Computed values

[DFT (r2SCAN)] Al12C5S8 in I-4: electronic permittivity by r2SCAN = 5.76
[DFT (r2SCAN)] AgAuInGaO4 in P2_1/m, monoclinic: electronic permittivity by r2SCAN = 5.84
[DFT (r2SCAN)] Zn2Be3Si5N10 in Pc, monoclinic: electronic permittivity by r2SCAN = 4.51
[DFT (r2SCAN)] Sr3TeSe2 in P-3m1: electronic permittivity by r2SCAN = 4.99
[DFT (r2SCAN)] TaO(AsO4) in Pnma, orthorhombic: electronic permittivity by r2SCAN = 3.54
[DFT (r2SCAN)] CaBiMgTaO6 in P2_1, monoclinic: electronic permittivity by r2SCAN = 4.76
[DFT (r2SCAN)] LiCuMgSe2 in P3m1, trigonal: electronic permittivity by r2SCAN = 6.82
[DFT (r2SCAN)] Bi8Ga14TiRuO36 in P2, monoclinic: electronic permittivity by r2SCAN = 4.53
[DFT (r2SCAN)] CuAlGe2N4 in Pc, monoclinic: electronic permittivity by r2SCAN = 5.85
[DFT (r2SCAN)] ordered Li2Hg0.5Cd0.5SnS4 in P1, triclinic: electronic permittivity by r2SCAN = 4.77
[DFT (r2SCAN)] Ba2CO4 in Pnma, orthorhombic: electronic permittivity by r2SCAN = 3.56
[DFT (r2SCAN)] ordered InAs0.25P0.75 in I-42m, tetragonal: electronic permittivity by r2SCAN = 10.25
[DFT (r2SCAN)] MgIn2SnN4 in Pc: electronic permittivity by r2SCAN = 6.63
[DFT (r2SCAN)] Zn4WN4Te in I-4, tetragonal: electronic permittivity by r2SCAN = 7.79
[DFT (r2SCAN)] Li3Mg2Be2Al3S10 in P2_1, monoclinic: electronic permittivity by r2SCAN = 4.14
[DFT (r2SCAN)] Sr3Al2O3(BO3)2 in P-3m1, trigonal: electronic permittivity by r2SCAN = 3.25
[DFT (r2SCAN)] Ga5Al3SiO14 in Cm, monoclinic: electronic permittivity by r2SCAN = 3.35